Computed values

Task: estimate the HSE06 result for Rh₈Cu(110) in I4/mmm, #139 (t_film = 5.6 Å).
Answer: calculated band gap 0.00 eV

Q: What does LDA give for zinc monoselenide(112̄0) in R3m, #160 (t_film = 4.0 Å)?
A: The electron affinity is 3.34 eV.
In experiments on ZnSe (F-43m), the electron affinity is 4.09 eV (300 K).

Q: What does GGA-PBEsol give for Ni₃Sn₂Sb₂ in Cm, #8?
A: The lowest optical phonon at the zone centre (negative if imaginary) is 95.80 cm⁻¹.

Q: What does r²SCAN give for Cu at the Mn position (4-fold site) in Mn₅NiS₈ in I4̄m2, #119 (on 1 of 10 sublattice sites) (remark: doubtful)?
A: The substitution energy is 1.12 eV.

Q: What does optB86b-vdW give for Mn2B in I4/mcm?
A: The density of states within about 0.2 eV of the Fermi level is 0.838 states/eV per atom.

Task: estimate the HSE06 result for Ir₆Rh₆TiAl₃ in Fmm2, #42.
Answer: calculated band gap 0.00 eV

Q: What does MGGAC give for MgSnP(101̄1) in R3̄m, #166 (t_film = 7.6 Å)?
A: The density of states within about 0.2 eV of the Fermi level is 0.354 states/eV per atom.

Q: What does r²SCAN give for BaYPt₂ in P4/mmm, #123?
A: The volume is 24.4 Å³ per atom.

Q: What does HSE06 give for Ag substituting for V in VPd3 in Pm-3m (1 in 8) (remark: doubtful)?
A: The net spin moment of the cell is 12.99 μB.

Task: estimate the r²SCAN result for CsBC₂F₈(010) in P2₁/m, #11 (t_film = 3.8 Å).
Answer: electron affinity 0.81 eV

Q: What does GGA-PBEsol give for Th₂NBiO in I4̄m2, #119?
A: The elastic constant C13 is 61.50 GPa, the elastic constant C33 is 145.8 GPa, the elastic constant C44 is 28.98 GPa, the Poisson's ratio (Hill average) is 0.296, the longitudinal speed of sound in a polycrystal is 3.861 km/s and the transverse speed of sound in a polycrystal is 2.079 km/s.

Q: What does HISS give for Pt at the Pd position in Pd₂P in Fm3̄m, #225 (on 1 of 16 sublattice sites)?
A: The density of states within about 0.4 eV of the Fermi level is 0.483 states/eV per atom.

Task: estimate the r²SCAN result for Zn at the Ga position in AgCuGa in P6̄m2, #187 (on 1 of 12 sublattice sites).
Answer: lattice constant a 4.295 Å, lattice constant c 2.770 Å, mean distance from the doped site to its 11 nearest neighbours 2.713 Å and change in volume per atom -0.621 %

Task: estimate the HSE06 result for La₃NOS₂(100) in C2/m, #12 (t_film = 7.8 Å).
Answer: calculated band gap 1.97 eV

Task: estimate the r²SCAN result for Co₆Cu(001) in C2/m, #12 (t_film = 22.0 Å).
Answer: surface energy 2.71 J/m²

Q: What does HSE06 give for a (101) film of Sc5Cu4Al (about 13 Å thick ({510} on the underlying cubic axes), with Pd for the outermost Cu)?
A: The calculated band gap is 0.00 eV.

Task: estimate the OFR2 result for Hf₂PdNiSi₄ in Pm, #6.
Answer: density of states within about 0.4 eV of the Fermi level 0.474 states/eV per atom

Q: What does rev-vdW-DF2 give for MgPd₅Al₄(110) in P4/mmm, #123 (t_film = 6.4 Å)?
A: The work function is 4.59 eV.

Task: estimate the DD-PBE0 result for CdHgTe₂ in P3₁21, #152.
Answer: calculated widest gap near the Fermi level 1.305 eV and calculated gap between filled and empty levels 1.305 eV

Task: estimate the r²SCAN result for V₇Rh(100) in I4/mmm, #139 (t_film = 10.4 Å).
Answer: work function 4.72 eV

Q: What does GGA-PBEsol give for Zr₅Se₅O₃ in Cm, #8?
A: The formation energy is -2.01 eV per atom.

Task: estimate the r²SCAN result for Cr at the Fe position in ZrFeZn₄ in F4̄3m, #216 (on 1 of 4 sublattice sites).
Answer: lattice constant a 7.098 Å, mean distance from the doped site to its 16 nearest neighbours 2.982 Å and change in volume per atom 5.120 %

Q: What does PET-OMAD-S (machine-learned potential) give for Ge at the Sb position in La₃Sb in Pm3̄m, #221 (on 1 of 8 sublattice sites)?
A: The substitution energy is 0.86 eV.

Q: What does OFR2 give for CoNi₂Se₄ in C2/m, #12?
A: The density of states within about 0.2 eV of the Fermi level is 0.615 states/eV per atom.